Simulation summary

* La4Mg7Ge6 (space group C2/m): GGA-PBEsol bulk modulus 61 GPa
* Sr5Hg3 (space group I4/mcm): r2SCAN meta-GGA largest atomic moment 0.23 μB, magnetisation 0.00 T, size of the spin polarisation at Fermi level 0.00 %, lead of parallel spins over the best other order -13 meV per magnetic atom
* Ca2Rh2As (space group C2/c), neutral Ca-site vacancy (V_Ca), Ca-rich: r2SCAN meta-GGA formation energy 2.7 eV
* SrZn2As2 (space group P-3m1): r2SCAN meta-GGA theoretical least direct gap 0.72 eV
* cubic SrVO3 (space group Pm-3m): r2SCAN meta-GGA elongation of the equilibrium shape 1, flatness of the equilibrium shape 1, share of the equilibrium shape on its main form of face 100 %, mean surface energy of the equilibrium shape 1.02 J/m², formation energy of a 5 nm particle -2.946 eV per atom, sphericity of the equilibrium shape 0.95
* C49 titanium disilicide (space group Cmcm), (131) face: r2SCAN meta-GGA adsorption energy of whole CH4 in r2SCAN -0.15 eV
* LaNi3B (space group Imma): r2SCAN meta-GGA net magnetic moment 0.0 μB per atom
* Ca24ZrTi3O32 (space group Pm-3m): r²SCANh formation energy -3.3 eV per atom
* Mg3Hg12RuS16 (space group I-43m), (103) face: r2SCAN meta-GGA (remark: perhaps lowered by a distortion) surface energy 0.3 J/m²
* AuScO2 (space group P63/mmc), (10-10) face: the study of adsorption in HSE06+D4 (starting from r²SCAN's structures) adsorption energy of H2O by HSE06+D4 -0.88 eV
* Ag2Al2TeSe3 (space group C2), (101) face: r²SCAN+rVV10 surface energy 0.5 J/m²
* Cu2ZnSiS4 (space group Pmn21): HSE06 hybrid DFT theoretical least direct gap 2.64 eV, density 3.95 g/cm³, energy above competing phases -24 meV/atom [experiment: smallest direct gap 3.32 eV (wurtz-stannite, 300 K), density 3.94 g/cm³ (orthorhombic)]